r2SCAN on r2SCAN+rVV10 geometries run on clean Ru(0001), intact adsorbed CO2, adsorbed at a surface density of 0.99 × 10¹⁴ per cm² finished: work function (WF) of the surface with the adsorbed species = 5.44 eV
r2SCAN on r2SCAN+rVV10 geometries run on Ir(111)-(2×2)-O (θ = 1/4, fcc sites), intact adsorbed SiMe3(NHSiMe3), adsorbed at a surface density of 0.98 × 10¹⁴ per cm² finished: work function (WF) of the surface with the adsorbed species = 4.90 eV
r2SCAN on r2SCAN+rVV10 geometries run on clean Mo(110), reacted MeSO3H (split into CH3OS (on Mo), O (on Mo) and OH (on Mo)), adsorbed at a surface density of 0.89 × 10¹⁴ per cm² (remark: other products may be lower) finished: work function (WF) of the surface with the adsorbed species = 4.00 eV
r2SCAN on r2SCAN+rVV10 geometries run on clean (110) surface of RuAl, reacted InCl3 (split into ClIn (on Ru) and 2 × Cl (on Al and Ru)), adsorbed at a surface density of 1.00 × 10¹⁴ per cm² (remark: other products may be lower) finished: work function (WF) of the surface with the adsorbed species = 4.66 eV
r2SCAN on r2SCAN+rVV10 geometries run on clean (100) surface of TiN, intact adsorbed Hf(NMe2)4, adsorbed at a surface density of 0.86 × 10¹⁴ per cm² finished: work function (WF) of the surface with the adsorbed species = 2.37 eV
r2SCAN on r2SCAN+rVV10 geometries run on bare NiSi(010), in the setting Pnma, whose b is the shortest axis, intact adsorbed N2, coverage 0.89 per nm² (remark: the thin slab distorts; the surface is metastable, as it has a lower form) finished: work function (WF) of the surface with the adsorbed species = 4.70 eV
r2SCAN on r2SCAN+rVV10 geometries run on bare CoSi2(111), ending in a Si-Co-Si trilayer, reacted SiHCl3 (split into Cl2Si (on Co and Si), H (on Si) and Cl (on Co and Si)), coverage 0.91 per nm² (remark: other products may be lower) finished: work function (WF) of the surface with the adsorbed species = 5.15 eV
r2SCAN on r2SCAN+rVV10 geometries run on clean Rh(111), intact adsorbed SiCl4, adsorbed at a surface density of 1.01 × 10¹⁴ per cm² (remark: at best metastable, as a reacted form is lower) finished: work function (WF) of the surface with the adsorbed species = 4.29 eV
r2SCAN on r2SCAN+rVV10 geometries run on clean (110) surface of NiAl, intact adsorbed SiH2(NMe2)2, adsorbed at a surface density of 1.08 × 10¹⁴ per cm² finished: work function (WF) of the surface with the adsorbed species = 3.32 eV